Crystal, Space group, Case, Functional, Result, observed
cubic barium difluoride, Fm3̄m, -, DFT-PBEsol, bulk modulus B0 61 GPa, "bulk modulus 56.26 GPa (fluorite, 298 K, isothermal, converted from adiabatic, pulse superposition)"
In₂GaP₃, I4̄m2, under biaxial strain of -3% in the (110) plane, WC, theoretical energy band gap 0.80 eV, -
CdZnSeTe, R3m, under biaxial strain of -2.4% in the (101̄0) plane, MACE-MPA-0 (machine-learned potential), V/N 29.3 Å³/atom, -
CaMn2S3, P-3m1, -, DFT-PBEsol, density 3.750 g/cc; ⟨dNN⟩ 2.591 angstrom; cell length a 3.729 angstrom; lattice parameter c 9.048 angstrom; avg. NN distance at the S site (6 neighbors) 2.632 angstrom, -
ordered Ga₀.₂Al₀.₈P, Imm2, [010] axis strained uniaxially by -1%, DFT-r2SCAN, cell length a 3.872 angstrom; unit-cell parameter b 19.16 angstrom; lattice parameter c 5.497 angstrom; density 2.707 g/cc; ⟨dNN⟩ 2.362 angstrom; distance from gallium to the closest atom in its first coordination shell 2.361 angstrom, -
BaSrHfZrO6, Pmmm, +1% uniaxial strain along [001], DFT-r2SCAN, electron effective mass 0.51 mₑ, -
Ag₈Cu₃Co₂O₁₀, Cm, -, PBE+U, maximum site-projected spin moment 1.910 μ_B, -
ordered Cd₀.₅Zn₀.₅O, P4̄m2, -, DFT-PBEsol, V/N 13.8 Å³/atom, -